Simulation summary

Task: estimate the r2SCAN+rVV10 shifted to the HSE06 gap result for triclinic CdIBr2 (P-1).
Answer: refractive index at long wavelengths 1.99, electronic permittivity 3.97, refractive index at 589 nm 2.06, birefringence at long wavelengths 0.274, birefringence at 589 nm 0.378 and onset of direct absorption at 1 per μm 1.85 eV

Task: estimate the r2SCAN shifted to the HSE06 gap result for monoclinic Sr2OClF (C2/m).
Answer: onset of direct absorption at 1 per μm 4.86 eV, computed onset above band gap 0.33 eV, onset of direct absorption at 10 per μm 6.33 eV, direct absorption at 589 nm 0.00 per μm and efficiency of an ideal solar cell 0.5 μm thick by direct absorption 0.0 %